First-principles data

crystal; space group; system; method; remark; result; expt.
ScV3O9; C2/c, #15; -; r2SCAN; -; optical dielectric constant calculated with r2SCAN 3.78; -
Cs6Ta5ReOCl4F30; P1, #1; -; a fit to the RPA's screening (on r2SCAN's bands); -; range-separation parameter μ 1.32 Å⁻¹; -
CaCd3O4; Pm-3m; -; HSE06; -; computed VBM–CBM gap 1.3 eV; -
NaTaO2; P63/mmc, #194; -; HSE06; -; computed VBM–CBM gap 2.3 eV; -
W3B2C2; P63/mmc, #194; -; r2SCAN; -; enthalpy of formation -0.3 eV/atom; -
Mg13Se7S6; P63, #173; -; r2SCAN; -; bulk modulus 54 GPa; -
Ti3Fe2Ru; P-3m1, #164; -; r2SCAN; -; r2SCAN square-wire resistivity ρ (w = 8 nm, T = 300 K) 29.0 μΩ·cm; -
InI3; P21/c; -; r2SCAN; -; net magnetization 0.0 μB per atom; -
Bi2O3; Pbca, #61; -; r2SCAN+rVV10; -; "density ρ 8.97 g/cm3; energy above the lowest-energy combination of other phases 23 meV/atom; cohesive energy per atom 4.05 eV/atom"; "Bi2O3 (P21/c): cohesive energy = 1735.6 kJ/mol (298.15 K, enthalpy of atomisation at 298 K); Bi2O3 (α (bismite), P21/c): density = 9.371 g/cm³ (298 K, X-ray density)"
MgSi4C4; P63/mmc, #194; -; HSE06; -; "computed E_g^dir 3.37 eV; density ρ 3.16 g/cm3"; -
SrCu3Ge4O12; Im-3, #204; temperature: 300; Boltzmann equation in the hybrid HSE06; -; average phonon linewidth-to-frequency ratio at 300 K from the Boltzmann transport equation with HSE06 1.19 %; -
BiTiF7; P21, #4; -; r2SCAN, of the electrons alone, at long wavelengths; -; "optical anisotropy Δn 0.019; real part of the refractive index 1.682"; -
SiSeS; Pmmn, #59; -; r2SCAN+rVV10; -; "density ρ 3.40 g/cm3; energy above the lowest-energy combination of other phases 73 meV/atom; cohesive energy per atom 4.09 eV/atom"; SiSeS (phase not stated): density = 2.67 g/cm³ (orthorhombic, shock-synthesised, X-ray density)
Ta2W3Ge2Si8(001); I4/mmm, #139; -; r2SCAN+rVV10; -; work function 4.5 eV; -
PdPtTeSe; P42212, #94; -; HSE06; -; computed VBM–CBM gap 0.6 eV; -
Nb2MnCo2NiSb3; Imm2, #44; -; r2SCAN; the magnetic order is undecided; net magnetization 0.0 μB per atom; -